First-principles data

monoclinic zirconium titanium selenide ZrTiSe₄ [No. 10], substitutional germanium on the selenium site (GeSe) (next to 2 Ti and 1 Zr), 1-in-16 replacement; MACE-MPA-0 (machine-learned potential) (remark: doubtful: it includes the strain energy of another functional's geometry); substitution energy E_sub: 2.40 eV
fluorite-type NiSi₂, substitutional silver on the silicon site (AgSi), 1-in-16 replacement; BLYP (remark: doubtful: it includes the strain energy of another functional's geometry); substitution energy E_sub: 0.53 eV
tetragonal nickel aluminum oxide NiAl₂O₄ [No. 141], substitutional silver on the nickel site (AgNi), 1-in-4 replacement; r²SCAN (remark: doubtful: it includes the strain energy of another functional's geometry); substitution energy E_sub: 1.78 eV
Sn3Ge3Si8 [R3m], H substituting for Ge (site 3 of 3), 1 in 9; rev-vdW-DF2 (remark: doubtful: it includes the strain energy of another functional's geometry); substitution energy E_sub: 1.55 eV
hexagonal titanium niobium germanide Ti₃Nb₂Ge₃ [No. 193], substitutional tantalum on the titanium site (TaTi), 1-in-12 replacement; OFR2 (remark: doubtful: it includes the strain energy of another functional's geometry); substitution energy E_sub: 0.77 eV
cubic TiC, substitutional chromium on the titanium site (CrTi), 1-in-16 replacement; GGA-PBEsol; substitution energy E_sub: 2.20 eV
orthorhombic lithium beryllium antimonide LiBeSb [No. 36], substitutional cadmium on the lithium site (CdLi), 1-in-8 replacement; r2SCAN+SOC; substitution energy E_sub: 2.64 eV
tetragonal WFr₂OCl₅ [No. 107], substitutional nitrogen on the oxygen site (NO), 1-in-4 replacement; r²SCAN; substitution energy E_sub: 2.85 eV